Calculated properties

Within r2SCAN+rVV10 with HSE06 band edges, SiO2(101) (P4_12_12) covered by α2-Ti3Al(0001) (remark: this method failed a lab check: a barrier's change between two metals on one substrate) is found to have an n-SBH of 2.10 eV and a p-SBH of 5.46 eV.
Within r2SCAN+rVV10, the orthorhombic Ru2Si(100)/rhombohedral SbI3(01-12) interface is found to have a shortest nearest-neighbor distance across the interface of 2.64 angstrom and a potential step due to the interface dipole of -0.41 eV.